According to PBEsol ΔSCF on r2SCAN+rVV10 geometries, a surface Pd atom (bonded to H and 9 Pd, and to Ge of the adsorbate; 0.1 Å above the adsorbate-free surface's top heavy atom; one of 3 alike) beside reacted GeH4 (split into GeH (on Pd) and 3 × H (on Pd)) on bare Pd(111) slab (areal coverage of 0.95 per square nanometer) (remark: its lab check passed, but had no case like this; other products may be lower) has a core-level Pd 3d5/2 binding energy (from the Fermi level, calibrated to one measured line) of 335.82 eV and a core-level Pd 3d5/2 binding-energy shift (relative to the substrate's own line) of 0.73 eV.